Simulation summary

Calculations on Al3InN4 (P3m1) (uniaxial strain ∥ [0001]: +2%) with r2SCAN yield an average volume per atom of 11.8 Å^3/atom. Calculations on AgAl4CoNi2 (P4/mmm) with r2SCAN yield a density of states within about 0.2 eV of the Fermi energy of 0.527 states/eV per atom. With MS0, we obtain for Mo2NbSi8W (P4/mmm) a heat of formation of -0.25 eV/atom. With WC, we obtain for AsAu2S4Sb (P1) a calculated band gap of 1.19 eV. Calculations on BeSe4TeZn4 (Cm) with PET-OMAD-S (machine-learned potential) yield a lowest optical-branch frequency at the BZ center (negative for an imaginary mode) of 48.72 cm^-1. Calculations on full-Heusler AlCo2Mn ((111) biaxial strain, ε = -1.2%) with r2SCAN+rVV10 yield a calculated band gap of 0.00 eV. Calculations on BaLi4Sr (Immm) with PBEsol yield a θ_D^el of 187.8 K. With HSE06, we obtain for AlGa2K3O6 (C2/m) a calculated band gap of 5.34 eV. Calculations on MoN6Ti4Zr (P3m1) with optB88-vdW yield a density of states within about 0.4 eV of the Fermi energy of 0.479 states/eV per atom. With PBEsol, we obtain for Al3As3Bi2In2 (R3m) (lattice fixed to that of In2Al3As3Sb2) a lowest optical-branch frequency at the BZ center (negative for an imaginary mode) of 12.55 cm^-1. Calculations on F6GaKSn (P312) with r2SCAN yield a heat of formation of -2.70 eV/atom. With PET-OMat-S (machine-learned potential), we obtain for Mg3O5Zn2 (C2/m) a lowest optical-branch frequency at the BZ center (negative for an imaginary mode) of 128.5 cm^-1, an isotropic average of the lattice thermal conductivity tensor at 300 K of 7.333 W m-1 K-1 and a mean κ_lat of the monoisotopic crystal at T = 300 K of 7.443 W m-1 K-1. Calculations on BrF4I3Rb4 (Amm2) (uniaxial strain ∥ [001]: +0.5%) with SCAN+rVV10 yield a calculated band gap of 1.80 eV. With mBEEF, we obtain for Ac2NSeI (C2/m) a hole effective mass (harmonic mean over directions) of 1.778 m₀. Calculations on rock-salt BaTe ((110)-plane biaxial strain: +3%, cell clamped out of plane) with HSE06@PBE yield a calculated E_g^dir of 2.620 eV. With PBEsol, we obtain for AlIn2PSb2 (Cm) a lowest optical-branch frequency at the BZ center (negative for an imaginary mode) of 45.88 cm^-1. Calculations on CMo2V (P63/mmc) with r2SCAN yield a magnetization M of 0.20 μB per atom. Calculations on AsIn4PSb2 (I-4) with r2SCAN yield a ρ_calc of 5.436 g/cc, a mean nearest-neighbour (NN) spacing of 2.652 Å, a unit cell dimension a of 6.285 Å, a c of 12.51 Å, a mean As–neighbor distance (4 nearest neighbors) of 2.656 Å and a mean P–neighbor distance (4 nearest neighbors) of 2.583 Å. With r2SCAN+D3(BJ), we obtain for Hf4SSe7 (P3m1) an average volume per atom of 24.8 Å^3/atom. With r2SCAN+D3(BJ), we obtain for Ca2Cl3I (Cm) an average volume per atom of 31.6 Å^3/atom. Calculations on BaAg2SiTe3Se (Cm) with HLE16 (remark: doubtful) yield a conduction-band effective mass of 0.66 m₀. With HSE06, we obtain for GeSiSn (C2/m) ((100) biaxial strain, ε = -2.4%) an average volume per atom of 24.5 Å^3/atom. With PBEsol, we obtain for Cd2HgSTe2 (Cm) an average volume per atom of 30.8 Å^3/atom. Calculations on AgAl4Cu2 (Cmmm) with PBEsol yield a B_0 of 107 GPa.